{"formula": "a-In–Ga–Zn–O with cation ratio In:Ga:Zn = 2:1:2", "case": "In atom (bonded to 5 O; 3.85 Å from the defect) (the higher in coupling of 2 such) at an O vacancy holding one H (charge +1; as H on metal; the missing O was bonded to 2 In and 1 Ga; nearest metals In at 2.0 Å, Ga at 2.0 Å, In at 2.1 Å, Ga at 3.2 Å and Zn at 3.6 Å)", "xc": "HSE06 on r2SCAN geometries", "remark": "such values missed their lab check, which had only other elements; a learned potential made the glass; includes a lasting rearrangement of the glass", "quadrupole coupling C_Q of ¹¹⁵In [MHz]": -157}
{"formula": "aqueous cleavage of the Si-Sb bond of SiH2(OH)-SbH2 (a cluster model of antimony-doped silicon) by acid hydrolysis with H3O⁺", "case": "3 further explicit waters, etchant at 1 mol/L, associative path", "xc": "DLPNO-CCSD(T)/CBS//B3LYP-D4 plus ωB97M-V/SMD solvation", "remark": "this method missed its lab check; the change with temperature is unreliable; probably too high, as the hydronium must stay beside the bond", "log10 of the Eyring rate per bond in s⁻¹ (80 °C, 1 mol/L of etchant)": -5.6, "log10 of the Eyring rate per bond in s⁻¹ (160 °C, 1 mol/L of etchant)": -4.0}
{"formula": "Ge", "case": "cadmium at a substitutional site, at the measured lattice, charge -1, spin 1/2, about Cs symmetry, nucleus: Ge with 4 Ge at 2.43 to 2.46 Å, 6.28 Å from the atom with the most spin", "xc": "DD-PBE0 on HSE06 geometries", "remark": "probably depends on the cell's size; sensitive to the k-mesh", "net spin on the atom (in its Voronoi cell) [electrons]": 0.013}
{"formula": "wz-GaN with a cation-site Gd concentration of 33.3%", "case": "(0001) film at +1% biaxial strain, one quasi-random Ga32Gd16N48 cell, uniform polarization reversal through the layered hexagonal structure", "xc": "r2SCAN+rVV10", "remark": "not checked against measurements", "switching barrier [meV per formula unit]": 316.4, "energy of the reversed state relative to the start, with the dopants left in place [meV per formula unit]": 0.3}
{"formula": "interfacial diffusion of F at the Cu(111)/TaN(0001) coincidence interface with N-terminated WC-type TaN", "case": "matched at 4:3 surface cells, rotated by 30°, TaN strained by -0.6% and -0.6%", "xc": "r²SCAN", "remark": "this method missed its lab check; an idealized interface; some host atoms leave their sites in the lowest form", "energy of the interstitial F above the most stable state of F there [eV]": 1.39}
{"formula": "reactant complex of the gas-phase abstraction Rh(Me-amd)(CO)2 + F → Rh(CH3NC(CH2)NCH3)(CO)2 + HF", "case": "doublet; Me-amd: N,N'-dimethylacetamidinate", "xc": "ωB97X-D3(BJ)", "entropy at 298 K and 1 bar relative to the separated reactants [J/(mol K)]": -131.6, "Rh-F distance (additional bond between the two reactants) [Å]": 2.10, "Rh-F Mayer bond order (additional bond between the two reactants)": 0.68, "total Hirshfeld charge on the first reactant's atoms [e]": 0.43, "net spin population on the first reactant's atoms": 0.81}
{"formula": "chlorinated monoclinic HfO2(-111), with 9.2 Cl per nm²", "case": "ligand transfer Cl* + HI → I* + HCl, which hands I to a top Hf atom (originally bonded to 4 O and 3 Cl), 1.31 nm² cell", "xc": "rev-vdW-DF2//r2SCAN+rVV10", "remark": "r2SCAN+rVV10 missed its lab check on barriers; a far lower form of the product probably exists; a lower path may exist; includes the strain of a crowded layer; the saddle may be that of another motion", "reverse barrier (from the adsorbed products) [eV]": 0.31}
{"formula": "Cl transfer to the surface (Al(CH3)2Cl* → Al(CH3)2* + Cl*) on the Al-terminated Al3Ta(110) slab with a preadsorbed F layer of 15.1 atoms nm⁻²", "case": "1.4 nm² cell", "xc": "harmonic transition-state theory on RPBE//rev-vdW-DF2", "remark": "the surface itself rearranges; the layer rearranges into a lower form than its reference; the layer has a lower arrangement that the search missed; counts from the reactant's rearranged layer; the search may have missed a lower arrangement of the layer; may include a further rebuilding of the surface; may be too fast, as any rise to the separated fragments isn't counted", "log10 of the forward rate constant in s⁻¹ (200 °C)": 11.3, "log10 of the forward rate constant in s⁻¹ (300 °C)": 11.5, "log10 of the forward rate constant in s⁻¹ (400 °C)": 11.7}